transition-state theory on HSE06-D3(BJ)//r²SCAN+rVV10 predicts that the reaction Ru(EtCp)* + H2 → RuH* + EtCpH on methylated amorphous SiO2 (a model of SiOCH), with 2.8 Si-CH3 and 1.4 OH per nm², carrying the product of O-H* + Ru(EtCp)2 → O-Ru(EtCp)* + EtCpH (surface cell area 1.45 nm², p = 10 Pa) (remark: not checked against measurements; one patch of a glass that a learned potential made; the precursor's own reaction is doubtful; the slab may have a lower form) has an Arrhenius-form activation energy for release of the gaseous product from the surface at 250 °C of 1.71 eV and a log10(k_des/s⁻¹) of the gaseous product at 250 °C of 2.6.